DFT results

Q: What does PBEsol give for Ruddlesden-Popper Ba2ZrO4 [I4/mmm] (+2% uniaxial strain along [100], other dimensions held)?
A: The energy relative to the unstrained structure is 4.172 meV/atom and the applied uniaxial stress (σ > 0 for tension) is 4.223 GPa.

Q: What does HSE06 give for Fe2Pt [No. 65]?
A: The calculated band-gap energy is 0.00 eV.

Task: estimate the PBEsol result for Cu2HfSTe2 [C2/m] (remark: without LO-TO splitting).
Answer: highest optical phonon frequency at Γ 300 cm-1

Task: estimate the HSE06 result for TaNbWMo [I4/mmm] (-1.5% biaxial strain in the (001) plane).
Answer: cell volume per atom 16.3 A^3/atom

Task: estimate the PBEsol result for AlMoPt6 [No. 123] (remark: without LO-TO splitting).
Answer: highest optical phonon frequency at Γ 254 cm-1

Q: What does MACE-MPA-0 (machine-learned potential) give for Y2BC3 [No. 44]?
A: The frequency of the highest optical mode at Γ in the computed cell is 665.6 cm-1.

Q: What does PBEsol give for SrSn2Te3 [No. 12] (remark: doubtful: the cells may differ in a second way, such as a distortion that only some of them made, so their differences needn't come from the stated change)?
A: The mean clamped-ion dielectric constant is 22.96.

Task: estimate the r2SCAN result for ordered Ba0.25Ca0.75O [No. 65].
Answer: cell volume per atom 15.8 A^3/atom